First-principles data

Q: What does MACE-MPA-0+D3(BJ) (machine-learned potential) give for the indium gallium nitride InGa2N3 (Imm2, no. 44)?
A: The Θ_D (elastic) is 491.9 K.

Q: What does DFT-r2SCAN give for ordered Cd0.5Hg0.5Se (P-4m2, no. 115)?
A: The Θ_D (elastic) is 159.7 K.

Task: estimate the DFT-PBEsol result for NiCuAl2 intermetallic (P4/mmm, no. 123).
Answer: Θ_D (elastic) 486.7 K

In experiments on GaP (zincblende, F-43m), the Debye temperature is 456 K.
Q: What does GFN1-xTB (tight binding) give for gallium monophosphide (P-6m2, no. 187)?
A: The Θ_D (elastic) is 286.8 K.